Formula	Symmetry	System	Functional	Remark	Result
rhombohedral BaTiO3	-	Gd replacing Ti	hybrid DFT (HSE06)	not checked against measurements	most positive stable charge state 1 e; lowest value of q among the stable charge states -1 e
amorphous indium gallium zinc oxide with an atomic ratio of In:Ga:Zn = 3:1:1	-	O atom (bonded to 1 In, 1 Ga and 2 Zn; 2.98 Å from the defect) at an O vacancy with one H 3.6 Å away (charge -1; as H on metal; the missing O was bonded to 3 In; the metals nearest to the vacant site are Ga at 1.7 Å, In at 1.7 Å, In at 2.3 Å, In at 3.1 Å and In at 3.1 Å)	DFT (r2SCAN)	such values missed their lab check; a learned potential made the glass; it may ionize in a larger cell; metals trap two of the electrons, and in HSE06 such forms are almost never as stable as charge +1	¹⁷O quadrupolar coupling constant C_Q -2.38 MHz; EFG tensor asymmetry 0.70
amorphous oxide of Ga and Zn in the atomic ratio 1:5	-	Zn atom (bonded to 4 O; to 5 O without the defect; 2.28 Å from the defect) at an O vacancy holding one H (charge -1; as H on metal; the missing O was bonded to 1 Ga and 3 Zn; nearest metals Ga at 1.7 Å, Zn at 1.8 Å, Zn at 2.3 Å, Zn at 2.6 Å and Zn at 3.1 Å)	DFT (r2SCAN)	not checked against measurements; a learned potential made the glass; it may ionize in a larger cell; metals trap two of the electrons, and in HSE06 such forms are almost never as stable as charge +1; without the cell's charged background, about 0.2 eV higher per unit of positive charge; with the core hole its sign may differ	initial-state Zn 1s core-level shift (CLS) from the mean Zn binding energy in the defect-free film 0.03 eV; defect-induced initial-state shift in the Zn 1s binding energy of the same atom 0.40 eV
amorphous InGaZnO4 of low density (5.24 g/cm³)	-	O atom (bonded to 2 In and 2 Zn; 3.17 Å from the defect) at an O vacancy with one H 2.1 Å away (charge -1; as H on metal; the missing O was bonded to 2 Ga and 1 Zn; the metals nearest to the vacant site are Ga at 1.4 Å, Ga at 1.4 Å, Zn at 1.9 Å, Ga at 3.8 Å and In at 3.8 Å)	DFT (r2SCAN)	such values missed their lab check; a learned potential made the glass; metals trap two of the electrons, and in HSE06 such forms are almost never as stable as charge +1	¹⁷O quadrupolar coupling constant C_Q 2.36 MHz; EFG tensor asymmetry 0.85
amorphous In-Ga-Zn oxide (In:Ga:Zn = 1:4:1)	-	In atom (bonded to 6 O; 3.40 Å from the defect) at interstitial H (charge +1; as a hydroxyl; nearest metals Ga at 2.4 Å, Zn at 2.5 Å, Ga at 3.1 Å, Ga at 3.2 Å and Ga at 3.3 Å)	DFT (r2SCAN)	not checked against measurements; a learned potential made the glass; includes a lasting rearrangement of the glass; without the cell's charged background, about 0.2 eV higher per unit of positive charge; with the core hole its sign may differ	initial-state In 1s core-level shift (CLS) from the mean In binding energy in the defect-free film 0.13 eV; defect-induced initial-state shift in the In 1s binding energy of the same atom 0.18 eV
uncovered (111) face of rhodium	-	band of the symmetric Rh-N stretch of NH bonded to N and two Rh (mixed with the skeletal bend at NH bonded to N and two Rh; skeletal bend at Rh bonded to N and 9 Rh; one mode per cell) at the reacting site after the step N2H4 → NHNH2* + H* (N2H4 dissociates at a bond to H), 1.0 nm² supercell	rev-vdW-DF2	the product may have lower forms	average length of the bonds undergoing the stretching vibration 2.071 angstrom
cubic ordered ZnSe0.25S0.75	P-43m, no. 215	Co replacing Zn, atomically ordered alloy, each species in equilibrium with its pure elemental phase	hybrid DFT (HSE06)	a hybrid suits this metal reservoir poorly; not checked against measurements	formation energy for EF in the middle of the band gap 0.12 eV; most stable charge state with the Fermi level at midgap 0.00 e; energy of formation for net charge 0 with the electron chemical potential at the VBM 0.12 eV; energy of formation for net charge -1 with the electron chemical potential at the VBM 2.93 eV
amorphous In-Ga oxide (In:Ga = 1:5)	-	O atom (bonded to 1 In and 3 Ga; 2.75 Å from the defect) at interstitial H (charge -1; as H on metal; nearest metals Ga at 1.5 Å, Ga at 2.7 Å, Ga at 2.8 Å, Ga at 2.9 Å and Ga at 3.1 Å)	DFT (r2SCAN)	such values missed their lab check; a learned potential made the glass; usually not the lowest form at this charge	¹⁷O quadrupolar coupling constant C_Q 2.91 MHz; EFG tensor asymmetry 0.23
dmap release from adsorbed SiCl3OCH(CH2N(CH3)2)(CH3) to give adsorbed dmap and adsorbed SiCl3 on Ni/Si-terminated NiSi(010) (axes b < a < c)	-	dmap: 1-dimethylamino-2-propoxide	rev-vdW-DF2	not checked against measurements; the surface itself rearranges	reaction energy for separately adsorbed reactants and products -0.89 eV
aqueous oxidation of the Si-Ge bond of Si(OH)-Ge at a corner of a ten-atom cage cut from silicon and capped with H, as on a (111) face, with Si elsewhere (a cluster model of SiGe) by H2O2	-	reactants plus 3 explicit H2O, etchant conc. 1 M, multistep oxidative route	LC-ωPBE-D3(BJ)/SMD//B3LYP-D4	this method missed its lab check; in ωB97M-V/SMD it lies below a neighboring minimum, so is no barrier from that side	ΔG‡(TS1) vs. separated reactants (Si–O formation + H transfer, 25 °C) 77.9 kJ mol⁻¹
the reaction Si3H8* + Br* → SiH3SiH2SiH2* + HBr* on Si-terminated tetragonal MoSi2(112) precovered with 6.5 Br per nm²	-	1.24 nm² cell	harmonic transition-state theory on rev-vdW-DF2	this method missed its lab check on clean surfaces' barriers; the surface itself rearranges; the layer has a lower arrangement that the search missed; the barrier may be too high, as the path starts above the reactants' lowest state; the layer rearranges into a higher form than its reference, and a lower one may exist	200 °C forward rate constant per site at unit coverages, log10(k/s⁻¹) -11.8; 300 °C forward rate constant per site at unit coverages, log10(k/s⁻¹) -7.7; 400 °C forward rate constant per site at unit coverages, log10(k/s⁻¹) -4.8
La- and Ta-codoped o-Hf0.5Zr0.5O2 (Pca2₁), La at 6.25% and Ta at 6.25% of the cation sublattice	-	(001) layer under equibiaxial strain of 0%, one Hf14Zr14La2Ta2O64 special quasi-random cell, domain-wall-free polarization reversal through the tetragonal phase	r²SCAN+rVV10	this method missed its lab check; probably an upper bound; real films switch at far lower fields	theoretical intrinsic coercivity from the steepest slope of the polarization-reversal path, forward 10.7 MV/cm; homogeneous-switching coercive field from the path's steepest slope, backward 10.7 MV/cm
amorphous indium gallium zinc oxide with an atomic ratio of In:Ga:Zn = 2:1:3	-	O atom (bonded to 1 In and 3 Zn; 3.44 Å from the defect) at an O vacancy (charge +2; the missing O was bonded to 2 Ga and 2 Zn; nearest metals Ga at 2.1 Å, Zn at 2.2 Å, Zn at 2.4 Å, Ga at 2.4 Å and Zn at 3.2 Å)	LAK on r²SCAN geometries	such values missed their lab check; a learned potential made the glass; the sign means little, as η is near 1	¹⁷O quadrupolar coupling constant C_Q 1.15 MHz
4H-SiC	P6_3mc, no. 186	F-vacancy pair (F_i–V_Si), 4H polytype, charge -2, Cs symmetry, local vibrational mode: the only one, mainly a stretch of C-F	DFT (r2SCAN)	may lie within the host's longitudinal optical band	harmonic wavenumber 968 cm^-1
gaseous Mo(C2H4)(CO)2	-	name: dicarbonyl(ethylene)molybdenum	G0W0@ωB97X-D3(BJ)//ωB97X-D3(BJ)	not checked against measurements	binding energy of the occupied level numbered 1 from the HOMO, degenerate sets counted once 7.3 eV; binding energy of the occupied level numbered 2 from the HOMO, degenerate sets counted once 7.7 eV; binding energy of the occupied level numbered 3 from the HOMO, degenerate sets counted once 8.1 eV; binding energy of the occupied level numbered 4 from the HOMO, degenerate sets counted once 10.6 eV; binding energy of the occupied level numbered 5 from the HOMO, degenerate sets counted once 12.7 eV; binding energy of the occupied level numbered 6 from the HOMO, degenerate sets counted once 13.7 eV
SiO2 (amorphous, surface OH: 4.1 nm⁻²)	-	band of the C-C stretch of CH3 bonded to C (mixed with the rock of CH3 bonded to C; N-C stretch of CH3 bonded to N; the higher in wavenumber of 2 such; one mode per cell) at the reacting site after the step (O)2Hf(NEtMe)2* + H2O → (O)2Hf(NEtMe)(OH)* + HNEtMe (earlier: Hf(NEtMe)4 binds at O-H and loses NEtMe as HNEtMe, then the grafted group loses NEtMe as HNEtMe to another O-H), 1.5 nm² supercell	DFT-PBEsol	not checked against measurements; one small patch, and a learned potential made the glass; the product may have lower forms; rough, from few k-points	in-plane infrared intensity Ix + Iy per cell 140 km/mol
otherwise H-covered Si(110)	-	band of the Si-H stretch of SiH bonded to three Si (one mode per cell) at the reacting site before the step Cl* + H* → HCl(g) (at two top atoms that face each other across a trough (Ge-Cl and Ge-H)), 1.3 nm² cell	rev-vdW-DF2	not checked against measurements	IR band intensity per simulation cell (electric field along the surface normal) 4.8 km/mol
inward hopping of H at the Mo (100) facet	-	weakest-bound adatom at 10.1 H/nm² coverage (8 per cell), other adatoms staying on the surface, most stable site within 2.15 Å of the surface → most stable site at 2.15–4.3 Å depth, tunneling neglected	BEEF-vdW + harmonic transition-state theory on rescaled rev-vdW-DF2 geometries and vibrations	not checked against measurements	decadic logarithm of the 200 °C rate coefficient in s⁻¹ 9.2; decadic logarithm of the 300 °C rate coefficient in s⁻¹ 9.9; decadic logarithm of the 400 °C rate coefficient in s⁻¹ 10.4
tetragonal Nb4N3	I4/mmm, no. 139	Fe replacing Nb, most stable of the symmetry-inequivalent sites, chemical-potential limits from the pure elements or the onset of spontaneous vacancies, other compounds neglected	RPBE on r²SCAN geometries	not checked against measurements	solution energy of Fe under Nb-rich conditions, relative to bulk Fe 1.87 eV; solution energy of Fe under N-rich conditions, relative to bulk Fe 0.50 eV
gas-phase insertion Pt(CH3)3Cp + SiCl2 → Pt(SiCl2CH3)(CH3)2Cp	-	-	ωB97X-D3(BJ)	-	bond length r(Pt–C) (reactant 1, reacting bond) 2.05 angstrom; MBO of the reacting Pt–C bond in reactant 1 0.94; Hirshfeld atomic charge on platinum in reactant 1 0.49 e
the gas-phase protolysis TaF5 + HBr → TaBrF4 + HF	-	-	ωB97X-D3(BJ)	-	d(Ta–Br) of the new bond in the first product 2.41 angstrom; Ta–Br Mayer bond order in the first product (new bond) 1.18; Hirshfeld charge of Ta in the first product 0.90 e; interatomic distance R(H-F) of the newly created bond in the second product 0.93 angstrom; Mayer bond order (MBO) of the newly formed H–F bond in the second product 0.97
amorphous oxide of In and Ga in the atomic ratio 3:1	-	O atom (bonded to 4 In at 2.10 to 2.38 Å), pristine, quenched model 5	DFT (r2SCAN)	such values missed their lab check; a learned potential made the glass	¹⁷O quadrupolar coupling constant C_Q -3.04 MHz; EFG tensor asymmetry 0.59
cubic AuAl2	Fm-3m, no. 225	Bi replacing Al	DFT (r2SCAN)	-	partial charge on bismuth from Bader analysis 0.15 e; μ(Bi) 0 Bohr magnetons; V_rel 15.2 Å³; minimum Bi-Au distance 2.78 angstrom; minimum Bi-Al distance 3.11 angstrom
aqueous HF etching of the Si–O bond in Si(C(CH3)3)(OH)2-OSiH3 together with H3O⁺, a cluster model of a low-κ film or silane monolayer	-	associative mechanism, 3 additional explicit waters, preformed etchant complex at 1 mol/L	LC-ωPBE-D3(BJ)/SMD//B3LYP-D4	this method missed its lab check	Gibbs energy of activation at 25 °C taken as the largest increase from the reactants or any preceding minimum 80.3 kJ mol⁻¹; log10 of the Eyring rate constant per bond (s⁻¹) at 25 °C and 1 M preassociated etchant -1.3